Relaxed structures from a DFT study of Si on Se's site in free-standing monolayer 1T-HfSe2

They can include metastable forms and reference structures, such as a clean host or a free molecule. Learned potentials proposed many of the starting structures, and made any amorphous part.

A slab (Hf36Se71Si, charge -1, net moment 1 μB), relaxed in rev-vdW-DF2:
108
Lattice="22.4991 0 0 -11.2495 19.4848 0 0 0 19" pbc="T T F"
Se 1.901 1.068 7.902
Se 5.629 1.08 7.918
Se 9.375 1.076 7.935
Se 13.126 1.077 7.946
Se 16.862 1.077 7.946
Se 20.571 1.064 7.902
Se 3.738 4.329 7.888
Se 7.5 4.326 7.915
Se 11.256 4.325 7.933
Se 15.013 4.326 7.949
Se 18.777 4.305 7.942
Se -0.009 4.365 7.914
Se -1.877 7.579 7.948
Se 1.866 7.588 7.921
Se 5.625 7.583 7.912
Se 9.386 7.578 7.916
Se 13.142 7.574 7.939
Se -0.006 10.825 7.949
Se 3.74 10.83 7.932
Se 7.497 10.829 7.922
Se 11.261 10.829 7.927
Se 15.007 10.826 7.944
Se -5.625 14.074 7.944
Se -1.878 14.072 7.949
Se 1.869 14.073 7.948
Se 5.614 14.077 7.935
Se 9.373 14.073 7.924
Se 13.123 14.088 7.933
Se -7.5 17.318 7.929
Se -3.753 17.319 7.942
Se -0.004 17.319 7.949
Se 7.48 17.318 7.929
Se 11.237 17.345 7.904
Se 16.89 7.564 7.953
Se -3.748 10.822 7.95
Se 3.744 17.321 7.951
Hf 3.727 0.019 9.491
Hf 7.488 0.011 9.515
Hf 11.251 0.006 9.522
Hf 15.013 0.006 9.534
Hf 18.774 0.01 9.515
Hf -0.013 0.094 9.52
Hf 1.821 3.222 9.512
Hf 9.364 3.249 9.498
Hf 13.147 3.244 9.513
Hf 16.938 3.234 9.518
Hf 5.579 3.252 9.475
Hf -3.716 6.446 9.52
Hf 0.008 6.465 9.512
Hf 3.724 6.456 9.471
Hf 7.486 6.491 9.475
Hf 11.25 6.492 9.496
Hf 15.014 6.48 9.521
Hf -5.615 9.727 9.521
Hf -1.871 9.725 9.531
Hf 1.877 9.729 9.519
Hf 5.617 9.733 9.491
Hf 9.368 9.746 9.484
Hf 13.125 9.743 9.509
Hf -7.507 13.003 9.512
Hf -3.754 12.987 9.522
Hf 0 12.985 9.523
Hf 3.757 12.986 9.518
Hf 7.506 13.011 9.495
Hf 11.24 13.006 9.497
Hf -5.639 16.249 9.519
Hf -1.882 16.241 9.521
Hf 1.878 16.239 9.523
Hf 5.634 16.243 9.525
Hf 9.392 16.295 9.483
Hf 13.095 16.281 9.493
Hf -1.775 3.178 9.558
Se 18.75 2.145 11.11
Si 0.03 2.162 11.112
Se 3.751 2.165 11.079
Se 7.486 2.178 11.068
Se 11.241 2.173 11.081
Se 14.999 2.169 11.093
Se -1.848 5.395 11.105
Se 1.891 5.429 11.083
Se 5.623 5.413 11.054
Se 9.37 5.418 11.064
Se 13.123 5.413 11.085
Se 16.888 5.402 11.098
Se -3.749 8.647 11.095
Se 3.76 8.65 11.066
Se 0.007 8.657 11.092
Se 7.503 8.656 11.06
Se 11.245 8.66 11.07
Se 15 8.658 11.089
Se -5.633 11.909 11.089
Se -1.879 11.908 11.096
Se 1.877 11.904 11.09
Se 5.631 11.9 11.072
Se 9.376 11.908 11.069
Se 13.119 11.912 11.078
Se 3.747 15.149 11.093
Se 7.506 15.15 11.073
Se -7.52 15.17 11.079
Se -3.758 15.157 11.091
Se -0.006 15.155 11.094
Se 11.246 15.169 11.069
Se -9.388 18.436 11.083
Se -5.634 18.411 11.08
Se -1.883 18.408 11.089
Se 1.865 18.402 11.097
Se 5.621 18.395 11.097
Se 9.361 18.387 11.091

A slab (Hf36Se71Si, charge -2), relaxed in rev-vdW-DF2:
108
Lattice="22.4991 0 0 -11.2495 19.4848 0 0 0 19" pbc="T T F"
Se 1.897 1.068 7.932
Se 5.618 1.066 7.914
Se 9.37 1.066 7.903
Se 13.128 1.066 7.905
Se 16.88 1.066 7.917
Se 20.599 1.069 7.934
Se 3.711 4.308 7.896
Se 7.489 4.317 7.882
Se 11.25 4.316 7.879
Se 15.01 4.317 7.885
Se 18.787 4.307 7.899
Se -0.001 4.356 7.933
Se -1.859 7.58 7.915
Se 1.857 7.581 7.914
Se 5.608 7.575 7.883
Se 9.369 7.574 7.862
Se 13.131 7.574 7.863
Se 16.89 7.574 7.884
Se -3.734 10.829 7.904
Se 0 10.825 7.923
Se 3.734 10.83 7.904
Se 7.488 10.832 7.879
Se 11.249 10.832 7.863
Se 15.011 10.832 7.879
Se -5.613 14.083 7.904
Se -1.873 14.073 7.921
Se 1.872 14.074 7.921
Se 5.613 14.084 7.905
Se 9.369 14.087 7.885
Se 13.129 14.088 7.884
Se -7.489 17.332 7.915
Se -3.75 17.319 7.923
Se 0 17.316 7.921
Se 3.75 17.32 7.925
Se 7.488 17.333 7.917
Se 11.248 17.362 7.898
Hf 7.479 6.482 9.431
Hf 11.25 6.487 9.427
Hf 15.02 6.483 9.434
Hf 9.368 9.746 9.428
Hf 13.131 9.747 9.427
Hf 11.249 13.014 9.434
Hf 3.709 0.022 9.515
Hf 7.48 0.012 9.501
Hf 11.249 0.01 9.49
Hf 15.019 0.012 9.503
Hf 18.789 0.023 9.518
Hf 5.546 3.242 9.454
Hf 9.349 3.245 9.454
Hf 13.147 3.245 9.456
Hf 16.949 3.243 9.458
Hf -3.708 6.429 9.457
Hf 3.71 6.43 9.455
Hf 0.001 6.45 9.516
Hf -5.611 9.722 9.455
Hf -1.877 9.718 9.501
Hf 1.876 9.719 9.5
Hf 5.611 9.724 9.455
Hf -7.51 13.012 9.455
Hf -3.759 12.985 9.49
Hf -0.001 12.981 9.495
Hf 3.757 12.985 9.49
Hf 7.509 13.011 9.456
Hf -5.647 16.249 9.501
Hf -1.883 16.241 9.495
Hf 1.88 16.241 9.497
Hf 5.644 16.248 9.502
Hf -9.412 16.305 9.456
Hf 9.408 16.305 9.457
Hf 0 0.125 9.599
Hf -1.769 3.186 9.6
Hf 1.767 3.187 9.598
Se 7.503 2.181 11.04
Se 11.249 2.181 11.034
Se 14.994 2.182 11.043
Se 5.627 5.413 11.03
Se 9.374 5.422 11.013
Se 13.123 5.423 11.014
Se 16.872 5.414 11.033
Se -3.766 8.656 11.042
Se 3.766 8.655 11.04
Se 7.508 8.654 11.013
Se 11.249 8.66 10.999
Se 14.99 8.655 11.014
Se -5.639 11.899 11.034
Se 5.638 11.899 11.034
Se 9.383 11.902 11.014
Se 13.116 11.902 11.014
Se -7.512 15.143 11.041
Se 7.512 15.142 11.042
Se 11.25 15.152 11.033
Si 0.001 2.165 11.138
Se 3.789 2.158 11.099
Se 18.71 2.158 11.101
Se 1.889 5.45 11.099
Se -1.888 5.45 11.1
Se 0 8.673 11.075
Se -1.881 11.909 11.064
Se 1.879 11.909 11.064
Se -3.751 15.149 11.064
Se 3.75 15.149 11.065
Se -0.001 15.154 11.065
Se -9.349 18.373 11.1
Se -5.614 18.396 11.074
Se -1.872 18.406 11.063
Se 1.869 18.406 11.065
Se 5.612 18.395 11.077
Se 9.349 18.372 11.101
